Computed values

| crystal | symmetry | system | theory | remark | result |
|---|---|---|---|---|---|
| Mo2Y2O7 | No. 88 | - | r2SCAN+U | - | pressure coefficient dω/dp of the highest optical phonon 4.3 cm-1/GPa; mode gamma of the highest-energy phonon 1.12; γ_min for phonon modes with ω ≥ 50 cm-1 0.51; B 195 GPa |
| CsZn2HP2O8 | Cmce | holes | r2SCAN + spin-orbit coupling | The holes are so heavy that they may hop rather than move in bands, which the calculation assumes | thermopower at 600 K for a doping level of 1e+18 cm⁻³ 800 uV/K; thermopower at 600 K for a doping level of 1e+19 cm⁻³ 602 uV/K; thermopower at 600 K for a doping level of 1e+20 cm⁻³ 404 uV/K; thermopower at 600 K for a doping level of 1e+21 cm⁻³ 207 uV/K |
| KIO3 | No. 161 | - | r2SCAN meta-GGA | - | E_nonpolar − E_polar 237 meV atom⁻¹ |
| La2Se2S | Cmc21 | - | r2SCAN and r2SCAN+rVV10 | - | static dielectric constant κ 18.2 |
| Zn3CdO4 | No. 31 | CB electrons | HSE06 + spin-orbit coupling | - | thermopower at 300 K for a doping level of 1e+18 cm⁻³ -304 uV/K; thermopower at 300 K for a doping level of 1e+19 cm⁻³ -130 uV/K; thermopower at 300 K for a doping level of 1e+20 cm⁻³ -34 uV/K |
| KP | No. 19 | CB electrons | r2SCAN + spin-orbit coupling | - | (PF/τ)_max (300 K) 5.4 ×10¹⁰ W/(m K² s); (PF/τ)_max (600 K) 14 ×10¹⁰ W/(m K² s); (PF/τ)_max (900 K) 25 ×10¹⁰ W/(m K² s) |
| Al2GeS | No. 122 | 600 K | r2SCAN meta-GGA | - | wavenumber below which modes carry 50% of the heat in a polycrystal with 100 nm grains 76 1/cm; wavenumber below which modes carry 90% of the heat in a polycrystal with 100 nm grains 175 1/cm |
| BeCdO2 | No. 33 | - | r2SCAN meta-GGA | - | stiffness coefficient c44 71.4 GPa; stiffness coefficient c55 48.1 GPa; stiffness coefficient c66 74.7 GPa |